{"formula": "A15 Mo3Ge", "sg": "Pm-3n, No. 223", "case": "(110) top surface, current in that plane and perpendicular to [001], single crystal with fully diffuse surfaces", "xc": "r2SCAN + a Boltzmann size-effect model", "remark": "not checked against measurements; its bulk resistivity comes from a calculation that missed its lab check", "thin-film resistivity at 295 K (5 nm thick) [μΩ cm]": 22.4, "thin-film resistivity at 295 K (10 nm thick) [μΩ cm]": 18.8, "thin-film resistivity at 295 K (20 nm thick) [μΩ cm]": 16.9}
{"formula": "Ag adatom on Ti(0001)", "xc": "DFT (PBEsol)", "remark": "the program warned about an electronic state", "distance to the nearest Ti atom (at the easiest hop's saddle) [Å]": 2.69, "height above the clean surface's outermost atom (at the easiest hop's saddle) [Å]": 2.05, "magnitude of its Hirshfeld spin moment (at the easiest hop's saddle) [μB]": 0.02}
{"formula": "bare Co(0001)", "case": "reaction Mo(C6H6)2 → Mo(C6H6)* + C6H6*, 0.84 nm² cell", "xc": "optB88-vdW//r2SCAN+rVV10", "remark": "r2SCAN+rVV10 missed its lab check on barriers; a higher saddle may lie on the way; crowded by its periodic images; the adsorbed molecule has a nearly broken bond; the saddle covers only part of the step", "activation barrier (from the adsorbed state) [eV]": 0.89}
{"formula": "one added water molecule (whole or as two hydroxyls) in amorphous In-Ga-Zn oxide (In:Ga:Zn = 2:1:1)", "case": "at a site beside a void where it rests at charge 0 as two hydroxyls, with O bonded to In at 2.14 Å, In at 2.14 Å, and O bonded to Zn at 2.06 Å, In at 2.12 Å", "xc": "r2SCAN meta-GGA", "remark": "a learned potential made the glass; not checked against measurements, and a related check on crystals missed; one site in one model", "energy as two hydroxyls less that as the whole molecule [eV]": -0.53}